Simulation summary

When a Co interstitial defect (Co_i) in Ge-I (1 × 10^20 defects per cm^3, each with charge +1 and 2 unpaired electrons, no phonon scattering by free carriers) is calculated with PBEsol (partly with r2SCAN force constants) + T-matrix and Boltzmann transport (remark: the same calculation in r2SCAN missed its lab check on dopants that give free carriers; leaves out scattering by the defect's spin or reorientation; the host's gap nearly or wholly closes in this functional; sensitive to a small gap between the defect's levels), the lattice thermal conductivity κL at room temperature with the defect modeled as a massless force-constant perturbation is 38.3 W/(m K).
When an O atom (bonded to 3 Ga at 1.83 to 1.93 Å; 5.0 Å from the defect's centre; 5.7 Å into the β-Ga2O3 from the interface) at an O vacancy with added 2 H (charge +2; 2.4 Å into the β-Ga2O3 from the interface) in a stack of β-phase Ga2O3(-201) with an amorphous Al2O3 overlayer is calculated with PBEsol ΔSCF on HSE06 geometries (remark: atoms' shifts narrowly missed their lab check; one small model of the interface; the glass has partly ordered), the total O 1s core-level shift referenced to the mean line of defect-free β-Ga2O3 is 0.66 eV, the initial-state part of the O 1s shift (relative to the mean line inside the β-Ga2O3 without the defect) is 0.41 eV and the final-state (screening) part of the O 1s shift (relative to the mean line inside the β-Ga2O3 without the defect) is 0.25 eV.
When a Zn atom (bonded to 3 O and 1 H; to 4 O without the defect; 1.90 Å from the defect) at an O vacancy holding two H (charge 0; as two H on metals; the missing O was bonded to 1 In and 3 Zn; nearest metals Zn at 1.8 Å, In at 1.9 Å, Zn at 2.0 Å, Zn at 3.2 Å and Zn at 3.2 Å) in reduced-density amorphous InGaZnO4 (ρ = 4.75 g cm⁻³) is calculated with LAK on r2SCAN geometries (remark: such values missed their lab check; a learned potential made the glass; includes a lasting rearrangement of the glass), the electric quadrupole interaction constant C_Q(⁶⁷Zn) is -41.0 MHz.
We ran binary-encounter-Bethe (BEB) theory on G0W0 levels//ωB97X-D3(BJ) on gaseous SnH3(OSiMe3) (name: trihydrido(trimethylsiloxo)tin) (remark: this method missed its lab check) and found that its maximum of the total ionization cross section σ_ion(E) for electron collisions is 19.7 Å².
When Ru(C2H5)Cl3* + H* → RuCl3* + C2H6* on RuAl(110) (Al/Ru termination) is calculated with rev-vdW-DF2 (remark: this method puts whole depositions too far uphill), the ΔE of reaction with adsorbates at infinite separation is 0.55 eV.
When CoAl (Pm-3m) ((112)[-1-11] shear loading, all other σij = 0) is calculated with DFT (r2SCAN), the strain along the plane normal under 21% shear is 4.0 %, the strain along the plane normal under 24.5% shear is 4.7 %, the strain along the plane normal under 28% shear is 5.3 %, the strain along the plane normal under 31.5% shear is 5.7 % and the strain along the plane normal under 35% shear is 5.8 %.
When the reaction SiH2Cl2(g) → SiH2Cl* + Cl* (dissociative adsorption; SiH2Cl goes to the Al rest atom and Cl to the Al adatom) at an adatom and the nearest rest atom (bare Al and bare Al) on Al-adatom (2 × 2) structure of the clean AlN(0001) surface (slab area 1.00 nm² per cell) is calculated with r2SCAN+rVV10 (remark: other bonds change too; the product isn't quite the equation's), the zero-point correction to the reaction energy from the separated reactants to the product is -0.03 eV.
We ran hybrid DFT (HSE06) on a pair made of a Sc-on-Hf substitution and a Li interstitial defect (Sc_Hf–Li_i) in monoclinic HfO2 (P2_1/c) (charge +1, spin 1/2, about C1 symmetry, nucleus: Li with 5 O at 1.83 to 2.14 Å, 1 Sc at 2.43 Å and 2 Hf at 2.66 to 2.81 Å, part of the defect, 2.14 Å from the atom with the most spin) and found that its isotropic HFCC of ⁷Li is -3.61 MHz, its anisotropic ⁷Li hyperfine constant b (A∥ = a + 2b) is 2.16 MHz, its ⁷Li quadrupolar coupling constant CQ is 0.21 MHz, its asymmetry parameter of the electric-field-gradient (EFG) tensor is 0.60, its spin-up minus spin-down electron count in the atom's Voronoi cell is -0.004 electrons and its p-projected spin magnetization within the atom's PAW sphere is -0.001 electrons.
We ran RPBE on rescaled r2SCAN geometries on a suspended (001)-oriented film, 0.45 nm in thickness, of Cu3Al (Pmmn) (a shorter than b, 4 atomic layers, Al/Cu-terminated on both faces, cut 0.77 Å above the next Cu layer, 300 K, current along [010]) (remark: not checked against measurements) and found that its Sharvin conductance per unit width with EF shifted by -0.2 eV is 7.27 G₀/nm, its Sharvin conductance per unit width with EF shifted by -0.1 eV is 7.54 G₀/nm, its Sharvin conductance per unit width with EF shifted by +0.1 eV is 8.24 G₀/nm and its Sharvin conductance per unit width with EF shifted by +0.2 eV is 7.95 G₀/nm.
We ran HSE06//r2SCAN+rVV10 on InP(110) slab, initially bare, with N surface coverage of 1.4 atoms per square nanometre (1.47 nm^2 surface supercell) (remark: a rebuilt layer, which a real surface needn't reach; r2SCAN+rVV10 missed its lab check on level shifts; this coverage is unstable against its neighbours, or a lower structure was missed) and found that its highest occupied energy level in the top half of the slab with respect to vacuum is -5.94 eV and its LUMO energy of the top half of the slab with respect to the vacuum level is -4.07 eV.
We ran rev-vdW-DF2 on the elementary step MoF5* → MoF4* + F* on Si-terminated MoSi2(112) (tetragonal phase) at an initial F* coverage of 14.5 nm⁻² (cell cross-section 1.24 nm^2) (remark: this method missed its lab check on clean surfaces' barriers; the layer has a lower arrangement that the search missed; the surface itself rearranges; counts from the reactant's rearranged layer; the top may be too high, as its layer is in a higher form than the reactant's; may include a further rebuilding of the surface; it binds differently on the clean surface) and found that its ΔETS relative to the clean surface (gas-phase reference for both) is 3.47 eV.
We ran r2SCAN on r2SCAN+rVV10 geometries on the reaction Si-C + CH3OH → Si-OCH3 + H-C of one molecule with one Si-C bond in amorphous silicon oxycarbide with 9% C and no H (modelled as Si42C10O64) (mean over 3 typical bonds) (remark: barely checked against measurements; the glass is a bond-switching model; probably about 0.2 eV too low, to judge by coupled cluster on molecules) and found that its saddle-point energy (isolated molecule + pristine glass taken as zero) is 3.14 eV.
When the second intermediate in the aqueous cleavage of the Si-N bond of Si(NH2)2(OH)-NHSiH3 (a cluster model of silicon nitride) by acid hydrolysis with H3O⁺ (4 further explicit waters, etchant at 1 mol/L, associative path; at this point: adduct) is calculated with B3LYP-D4/C-PCM, the d(Si–N) for the bond to the leaving group is 1.737 Å.
We ran hybrid DFT (HSE06) on tungsten substituting for gallium near the interface of amorphous Al2O3 on amorphous InGaZnO4 (5-coordinated site (all O) in amorphous InGaZnO4, 0.6 Å away from interface 2) (remark: one site in one model; one charge is only metastable; the glass itself may hold the carrier; not converged with the cell's size; an unsure charge correction) and found that its thermodynamic transition level ε(+2/0) relative to the valence band maximum of amorphous Al2O3 is 3.17 eV and its (+2/0) charge transition level below the CBM of amorphous Al2O3 is 2.27 eV.
We ran ωB97M-V//ωB97X-D3(BJ) on gaseous MnCp(CO)2(NH3) (name: amminedicarbonyl(cyclopentadienyl)manganese) and found that its Mn 3d AO contribution to the excess-electron MO (fragmented anion) is 39 %, its C 2p AO contribution to the excess-electron MO (fragmented anion) is 36 %, its O 2p AO contribution to the excess-electron MO (fragmented anion) is 20 %, its contribution from outside the free atoms' occupied shells to the added electron's orbital in the fragmented anion is 4 % and its r_rms of the excess-electron orbital (fragmented anion) is 1.8 Å.
When an O atom (bonded to 1 In and 2 Ga; 3.90 Å from the defect) at an O vacancy (charge +2; the missing O was bonded to 3 In and 1 Ga; nearest metals In at 2.3 Å, Ga at 2.4 Å, In at 2.5 Å, In at 3.2 Å and Ga at 3.5 Å) in non-crystalline In-Ga oxide of metal composition In:Ga = 2:1 is calculated with DFT (r2SCAN) (remark: not checked against measurements; a learned potential made the glass; without the cell's charged background, about 0.2 eV higher per unit of positive charge; with the core hole its sign may differ), the O 1s binding energy shift in the initial-state approximation, relative to the O mean in the pristine film is 0.43 eV and the change in the atom's initial-state O 1s binding energy on introducing the defect is -0.01 eV.
We ran ωB97M-V//r2SCAN+rVV10 on dicobalt hexacarbonyl tert-butylacetylene adsorbed on bare β-Si3N4(0001) (intact molecule, surface coverage 0.67 nm^-2) (remark: not checked against measurements; partly dissociated, with a bond stretched by over 18%; the surface is metastable, as it has a lower form; at best metastable, as a reacted form is lower in r2SCAN+rVV10; a bond of the surface opens) and found that its electronic adsorption energy ΔE_ads, exothermic negative is -7.82 eV.
When an As dangling bond (backed by two Ga and one Al) with added OH near the interface of Al2O3 on As-terminated GaAs(001) (1.0 Å into GaAs from its As-terminated (001) underside, which forms interface 2 with Al2O3) is calculated with HISS (remark: one site in one model; shallow levels aren't counted; a lower structure may be missing; the passivant also bonds to other atoms), the stable charge state across the GaAs band gap is 0.00 e.
We ran RPBE//rev-vdW-DF2 on the reaction SiH3CH3* → CH3* + SiH3* on Ni/Si-terminated NiSi(111) precovered with 2.6 PF3 per nm² (cell cross-section 1.16 nm^2) (remark: the reactant is unbound in this method, so this means little) and found that its forward activation barrier from the adsorbed reactant is 1.84 eV.
We ran HSE06 on r2SCAN geometries on an In atom (with a share of the trapped electrons; neighbours O at 2.13, 2.13 and 2.18 Å; nearest metal Zn at 3.04 Å; 1.7 Å from the defect) at an O vacancy (charge 0; the missing O was bonded to 2 In, 1 Ga and 1 Zn; nearest metals In at 1.7 Å, Ga at 1.8 Å, Zn at 2.2 Å, In at 2.4 Å and In at 3.4 Å) in amorphous In-Ga-Zn oxide (In:Ga:Zn = 3:2:1) (remark: such values missed their lab check, which had only other elements; a learned potential made the glass) and found that its C_Q(¹¹⁵In) is 407 MHz and its EFG tensor asymmetry is 0.15.
We ran PBE0-D3(BJ)//ωB97X-D3(BJ) on the gas-phase dissociative electron attachment e⁻ + AsMe2(OtBu) → AsMe2⁻ + OtBu (remark: not checked against measurements) and found that its thermochemical threshold at 0 K is 2.40 eV.
We ran hybrid DFT (HSE06) on boron in place of carbon close to where SiO2 meets the polar surfaces of the 4H polytype of SiC (1.3 Å from the SiO2/4H-SiC(0001) interface (Si face, interface 1), on the SiC side, site bonded to 4 Si) (remark: one site in one model) and found that its net spin moment of the cell at charge 0 is 1 Bohr magnetons, its distance from the B atom to its nearest bonded neighbor, Si, in the 0 charge state is 1.963 Å, its IAO charge of the B atom, charge state 0 is -1.01 e and its largest Hirshfeld-projected spin on any one atom, an B atom, charge state 0 is 0.26 Bohr magnetons.
When an O atom (bonded to 3 In and 1 Zn; 2.86 Å from the defect) at interstitial H (charge -1; as H on metal; nearest metals In at 1.8 Å, Zn at 2.0 Å, Ga at 2.7 Å, In at 2.8 Å and Zn at 2.9 Å) in amorphous In-Ga-Zn oxide (In:Ga:Zn = 3:1:2) is calculated with DFT (r2SCAN) (remark: such values missed their lab check; a learned potential made the glass; usually not the lowest form at this charge; includes a lasting rearrangement of the glass), the C_Q(¹⁷O) is 1.56 MHz and the EFG tensor asymmetry is 0.84.
We ran hybrid DFT (HSE06) on a pair made of a La-on-Zr substitution and a N-on-O substitution (La_Zr–N_O) in monoclinic ZrO2 (P2_1/c) (charge +1, spin 1/2, on the O site with 3 Zr at a mean 2.09 Å, about C1 symmetry, nucleus: O with 3 Zr at 2.08 to 2.12 Å, 2.7 Å from the atom with the most spin) and found that its ¹⁷O Fermi contact term is -10.1 MHz, its ¹⁷O anisotropic HFCC A_aniso (A∥ = A_iso + 2A_aniso) is -4.75 MHz, its ¹⁷O quadrupole coupling constant is -1.13 MHz, its asymmetry parameter of the electric-field-gradient (EFG) tensor is 0.88, its spin-up minus spin-down electron count in the atom's Voronoi cell is 0.027 electrons and its s-projected spin magnetization within the atom's PAW sphere is 0.001 electrons.
When the etch step O3(g) → O (on 1 Se) + O2 (near the surface, with no covalent bond to it) (O3 breaking its O-O bond) on ML WSe2 (1.51 nm^2 surface supercell) is calculated with transition-state theory on rev-vdW-DF2//r2SCAN+rVV10 (remark: not checked against measurements; a spin crossing wasn't calculated), the base-10 logarithm of the forward rate per unoccupied site in s⁻¹, from the gas at 1 Torr, 25 °C is -3.6, the base-10 logarithm of the forward rate per unoccupied site in s⁻¹, from the gas at 1 Torr, 250 °C is -0.7, the base-10 logarithm of the forward rate per unoccupied site in s⁻¹, from the gas at 1 Torr, 600 °C is 1.0, the log10 of the rate constant (s⁻¹) from the adsorbed state at 25 °C is 2.0, the log10 of the rate constant (s⁻¹) from the adsorbed state at 250 °C is 6.7 and the log10 of the rate constant (s⁻¹) from the adsorbed state at 600 °C is 9.2.
When the W(CO)6/N2O thermal ALD process for W on W(110) (doses: 10 Pa for 2 s then 100 Pa for 10 s, with 5 s purges) is calculated with a mean-field microkinetic model on optB88-vdW//rev-vdW-DF2 (worse than guessing on published processes) (remark: this model missed its lab check; the model has no sink for the precursor's carbon, so any that stays limits growth; saturation is unsure, as dense layers rebuild the surface), the lower bound of the atomic layer deposition temperature window, scanned over 50–400 °C is 375 °C.
We ran HSE06-D3(BJ)//r2SCAN+rVV10 on the reaction O-H* + ZrCp(NMe2)3 → O-Zr(C5H5)(NMe2)2* + HNMe2 (first ligand exchange) on Si(100)-2×1 surface with one OH and one H per dimer and all OH groups aligned on one side of the row (slab area 1.18 nm² per cell) (remark: its k-points omit Γ, so the gap may be too wide) and found that its theoretical initial band gap Eg of the thin slab with its surface states is 1.99 eV, its highest occupied level of the slab relative to the vacuum level before the reaction is -5.25 eV, its energy of the slab's lowest unoccupied state relative to the vacuum level before reaction is -3.26 eV, its theoretical final-state band gap Eg of the thin slab (with surface states, without any gas-phase product) is 1.98 eV, its ε_HOMO of the product slab relative to the vacuum level after removal of any volatile product is -4.76 eV and its vacuum-referenced LUMO level of the slab after the step and desorption of any gaseous product is -2.78 eV.
We ran PBEsol on r2SCAN geometries on interstitial Cr in Mo2N (I41/amd) (remark: not checked against measurements; the host's order may not be its lowest; the perfect host can distort, which makes this less sure) and found that its solution energy of Cr relative to bulk Cr is 4.71 eV.
We ran r2SCAN+rVV10 on the band of the C-O stretch of CO bonded to Mo (the lower in wavenumber of 2 such; 4 modes per cell) at the reacting site after the step Mo(CO)6 → Mo(CO)5* + CO* on bare Cu(111) (0.9 nm² cell) (remark: such values missed their lab check in r2SCAN+rVV10; the product may have lower forms) and found that its lowest harmonic frequency in the band is 1967 cm-1 and its harmonic wavenumber of the highest mode in the band is 2032 cm-1.
When the reaction Si-H + CH3OH → Si-OCH3 + H2 of one molecule with one Si-H bond in a-SiC:H (42 at.% H, Si40C44H60) (one representative scissile bond of 1.49 Å, first coordination shells: 1 H and 3 C around the attacked Si, 1 Si around the leaving H) is calculated with r2SCAN+rVV10 (remark: not checked against measurements; the glass is a bond-switching model), the initial-state energy (molecule next to the bond) referenced to the free gas and the bare glass is 0.56 eV.
When the reaction Si3H8* → SiH3SiH2* + SiH3* on Si-terminated NbSi2(10-12) precovered with 5.2 I per nm² (1.53 nm² cell) is calculated with r2SCAN+rVV10//rev-vdW-DF2 (remark: the same calculation in rev-vdW-DF2 missed its lab check on clean surfaces' barriers; DFT didn't follow the whole path), the apparent activation barrier, referenced to the gas-phase reactant is 0.41 eV.
We ran optB88-vdW//rev-vdW-DF2 on the reaction NiO(iPr-dad)* → NiO* + iPr-dad* on Ni(111) (iPr-dad: 1,4-diisopropyl-1,4-diazabutadiene) (remark: this method puts whole depositions too far uphill) and found that its ΔE of reaction with adsorbates at infinite separation is 0.91 eV.